r²SCAN gives Cl substituting for Ni at the metastable form of the coincidence interface of Si-terminated NiSi2(111) with O-terminated α-quartz SiO2(0001) (one solute atom per 0.88 nm², matched at 7:4 surface cells, rotated by 19.1°, SiO2 strained by 2.4% and 2.4%) (remark: not checked against measurements; an idealized interface, with no sites tried inside the SiO2; the partner has distorted; the clean interface may be only metastable; a lower, rearranged form isn't counted; the fracture surfaces are metastable; the conductor would break within itself first; the bare oxygen-rich face may have a lower form) a substitutional-solute segregation energy to the NiSi2 fracture surface from bulk NiSi2 (negative for favorable segregation) of -7.18 eV.